Simulation summary

Task: estimate the DD-PBE0 result for interstitial O in amorphous InGaZnO4 of low density (5.53 g/cm³) (at a site where it rests at charge 0 as a peroxide ion, with O bonded to Zn at 2.09 Å, In at 2.12 Å, and O bonded to Zn at 2.14 Å, In at 2.15 Å, Fermi level at the conduction band minimum, against ½O2) (remark: a learned potential made the glass; not checked against measurements, and a related check on crystals missed; one site in one model).
Answer: energy of formation for charge state 0 0.89 eV and energy of formation for charge state -2 -2.92 eV

Q: What does r²SCAN give for interstitial F in non-crystalline In-Zn oxide of metal ratio In:Zn = 5:1 (fluoride site at q = -1, bond lengths F–Zn 2.01 Å and F–In 2.14 Å, EF at the CBM, referenced to ½F2) (remark: a learned potential made the glass; not checked against measurements; one site in one model)?
A: The energy of formation for charge state -1 is -2.56 eV.

Task: estimate the r2SCAN+rVV10//rev-vdW-DF2 result for EtCp-covered CoSi(100) with Co/Si termination (slab area 1.56 × 10⁻¹⁴ cm² per cell) (remark: not checked against measurements; lies above a mixture of thinner and denser layers in rev-vdW-DF2; the slab's lower magnetic state isn't used).
Answer: average formation energy per adsorbed species at 3.2 per square nanometre, relative to CH4 and H2 in the gas phase 7.07 eV

Q: What does B2GP-PLYP-D3(BJ)//ωB97X-D3(BJ) give for the gas-phase dissociative electron attachment e⁻ + C6H5Br → C6H4Br (SMILES Brc1[c]cccc1) + H⁻ (parent molecule: bromobenzene) (remark: not checked against measurements)?
A: The 0 K thermochemical threshold energy is 4.33 eV.

Q: What does r2SCAN+rVV10 give for polar orthorhombic (Pca21) ZrO2 with Sm on 6.25% of the cation sites and compensating vacancies on 1.56% of the O sites (stress-free, Zr30Sm2O63 SQS supercell, one configuration)?
A: The cell volume normalized per cation site is 34.40 Å^3 and the mean polar shift of the anions from ideal fluorite positions is 0.271 Å.

Task: estimate the HSE06 on r2SCAN geometries result for a Zn atom (bonded to 3 O; to 4 O without the defect; 2.26 Å from the defect) at an O vacancy (charge +2; the missing O was bonded to 4 Zn; nearest metals Zn at 2.3 Å, Zn at 2.7 Å, Zn at 2.8 Å, Zn at 3.4 Å and Zn at 3.7 Å) in amorphous oxide of Ga and Zn in the atomic ratio 1:5 (remark: such values missed their lab check; a learned potential made the glass).
Answer: ⁶⁷Zn C_Q 56.6 MHz

Task: estimate the r²SCAN result for polar orthorhombic (Pca21) HfO2 with Al on 6.25% of the cation sites and compensating vacancies on 1.56% of the O sites (in-plane cell vectors of the polar phase's (001) plane scaled by -1% biaxial strain, own orientation of lowest energy, one special quasi-random Hf30Al2O63 cell) (remark: not checked against measurements).
Answer: energy difference from the polar Pca2_1 film, E − E_film(Pca2_1) 0.0 meV per formula unit

Q: What does PBEsol on rescaled r2SCAN geometries give for a free-standing 2.95 nm thick (110) film of AlRh (space group Pm-3m) (14 monolayers, 300 K, transport along [1-10]) (remark: not checked against measurements)?
A: The ballistic conductance per unit width G/W is 13.9 G₀/nm, the ballistic conductance per unit cross-sectional area is 0.367 ×10¹⁵ S/m², the (G_bal/A)/(G_bal/A)_bulk is 0.869 and the fraction of bulk conductivity at the same constant scattering time is 0.758.

Task: estimate the transition-state theory on r2SCAN+rVV10 result for the reaction La-O-H* + Hf(NMe2)4 → La-O-Hf(NMe2)3* + HNMe2 (next cycle's ligand exchange; following O-H* + LaCp3 → O-La(C5H5)2* + CpH and then O-La(C5H5)2* + H2O → O-La(C5H5)(OH)* + CpH and then O-La(C5H5)(OH)* + H2O → O-La(OH)2* + CpH; the grafted La is bonded to two O and two OH of the surface) on α-cristobalite SiO2(101) terminated by 4.9 non-geminal single silanol groups per nm² (slab model with a 1.63 nm² lateral cell) (remark: this method missed its lab check on barriers; a barrierless path may exist; a lower path may exist; other bonds change too).
Answer: log10 of the surface reaction rate constant in s⁻¹, starting from the adsorbed state, at 100 °C 2.7, log10 of the surface reaction rate constant in s⁻¹, starting from the adsorbed state, at 200 °C 4.8, log10 of the surface reaction rate constant in s⁻¹, starting from the adsorbed state, at 300 °C 6.2 and log10 of the surface reaction rate constant in s⁻¹, starting from the adsorbed state, at 400 °C 7.1

Task: estimate the RPBE + harmonic transition-state theory on rescaled r2SCAN geometries and vibrations result for diffusion of interstitial Cl in Ta (space group Im-3m) (p(HCl) = p(H2) = 1 bar, assuming a dilute solution and no compound formation) (remark: not checked against measurements).
Answer: log10 permeability in atoms/(m·s) at 100 °C -37.1, log10 permeability in atoms/(m·s) at 400 °C -13.0 and log10 permeability in atoms/(m·s) at 800 °C -1.8

Q: What does a collision-limit estimate on ωB97M(2)//PBE0-D3(BJ) give for the gas-phase reaction BH3(SMe2) → BH3 + Me2S (remark: not checked against measurements)?
A: The upper-bound log10 k(p→∞) at 200 °C, with k in s⁻¹ is 5.6, the upper-bound log10 k(p→∞) at 300 °C, with k in s⁻¹ is 7.6 and the upper-bound log10 k(p→∞) at 400 °C, with k in s⁻¹ is 9.0.

Q: What does HSE06 on r2SCAN geometries give for an O atom (bonded to 2 In and 1 Ga at 1.92 to 2.18 Å) in amorphous phase of In-Ga-Zn-O with 2:2:1 cation stoichiometry (pristine, quenched model 3) (remark: such values missed their lab check; a learned potential made the glass)?
A: The C_Q(¹⁷O) is 4.59 MHz.